When ScSi (scandium monosilicide) (Pnma) is calculated with PBEsol, the elastic Debye temperature is 607.3 K.
We ran PBEsol on K2GaAlO4 (P2/m) and found that its elastic Debye temperature is 596.8 K.
When ordered Hf0.5Ti0.5N (Pmmn) is calculated with PBEsol, the elastic Debye temperature is 634.0 K.
We ran r2SCAN on RbAgH3 (rubidium silver hydride) (I4/mmm) and found that its elastic Debye temperature is 210.6 K.
When RbVOCl4 (C2) is calculated with SOGGA, the elastic Debye temperature is 147.6 K.
We ran PBEsol on intermetallic MnAlPb (Pnma) and found that its elastic Debye temperature is 202.7 K.
We ran PBEsol on intermetallic W2TiCr3 (Amm2) and found that its elastic Debye temperature is 416.2 K.
We ran PET-OMat-S (machine-learned potential) on HfTiNi2W2 (Imm2) and found that its elastic Debye temperature is 303.6 K.
When K2Cd2SnTe4 (C2/m) is calculated with PBEsol, the elastic Debye temperature is 151.2 K.
When MoRuHg (I4mm) is calculated with HSE06, the elastic Debye temperature is 320.4 K.
We ran LDA on intermetallic NbIrAl2 (P4/mmm) and found that its elastic Debye temperature is 432.8 K.
We ran r2SCAN on AlB2-type magnesium diboride and found that its elastic Debye temperature is 1057 K. Measurements on MgB2 (P6/mmm) find a Debye temperature of 750 K (calorimetric, from zero-field background analysis, specific heat).
We ran HSE06 on VB4 (Immm) and found that its elastic Debye temperature is 1301 K.
When Sn5GeSiC (Pm) is calculated with PET-OMAD-S (machine-learned potential), the elastic Debye temperature is 219.1 K.
When InAl2P2Sb (Cm) is calculated with PET-OMAD-S (machine-learned potential), the elastic Debye temperature is 324.0 K.
We ran PBEsol on intermetallic Ta2CrCo (Fm-3m) and found that its elastic Debye temperature is 349.8 K.
We ran HISS on AuLiCu2 (P4/mmm) and found that its elastic Debye temperature is 263.3 K.
When MnAlSi (manganese aluminum silicide) (Pnma) is calculated with PBEsol, the elastic Debye temperature is 765.1 K.
When In3PAs2 (Cmc2_1) is calculated with GFN1-xTB (tight binding), the elastic Debye temperature is 200.7 K.
We ran PBEsol on Ba2CdSe2F2 (P-4m2) and found that its elastic Debye temperature is 239.2 K.
When intermetallic HfZrMoCu (F-43m) is calculated with PBEsol, the elastic Debye temperature is 309.8 K.
We ran r2SCAN on LaYO3 (lanthanum yttrium oxide) (P2_1/m) and found that its elastic Debye temperature is 344.8 K.
When SrCaN4 (C2) is calculated with PBEsol, the elastic Debye temperature is 421.8 K.
We ran PBEsol on Ag2ICl (P4/mmm) and found that its elastic Debye temperature is 157.4 K.